DFT results

Calculations on a Hf atom (in HfI3; bonded to 3 I, and to 4 N of the surface) of the adsorbed product of the step N-H* + HfI4 → N-HfI3* + HI on β-Si3N4 (0001) with surface densities of 6.0 nm⁻² for NH2 and 6.0 nm⁻² for NH (areal coverage of 0.67 per square nanometer) with r²SCAN+rVV10 (remark: the product may have lower forms) yield a d_min(Hf–I) of 2.87 Å, a length of the longest hafnium–iodine bond of 3.06 Å, a shortest Hf–N_surf bond distance of 2.08 Å, a length of the longest bond from hafnium to surface nitrogen of 2.50 Å and a perpendicular height above the outermost heavy atom of the adsorbate-free substrate of 0.6 Å. Calculations on a Hf atom (bonded to 4 I, and to 2 O of the surface) of intact adsorbed HfI4 on am-SiO2 with a surface OH concentration of 4.1 per nm² (areal coverage of 0.69 per square nanometer) with r²SCAN+rVV10 (remark: one small patch, and a learned potential made the glass; the surface is metastable, as it has a lower form) yield a d_min(Hf–I) of 2.69 Å, a length of the longest hafnium–iodine bond of 2.82 Å, a shortest Hf–O_surf bond distance of 2.27 Å, a length of the longest bond from hafnium to surface oxygen of 2.30 Å and a perpendicular height above the outermost heavy atom of the adsorbate-free substrate of 0.9 Å. With r²SCAN+rVV10, we obtain for a Hf atom (bonded to 4 I, and to 3 O of the surface) of intact adsorbed HfI4 on bare alpha-Al2O3 (0001) (areal coverage of 0.73 per square nanometer) (remark: at best metastable, as a reacted form is lower) a d_min(Hf–I) of 2.89 Å, a length of the longest hafnium–iodine bond of 3.01 Å, a shortest Hf–O_surf bond distance of 2.08 Å, a length of the longest bond from hafnium to surface oxygen of 2.25 Å and a perpendicular height above the outermost heavy atom of the adsorbate-free substrate of 1.6 Å.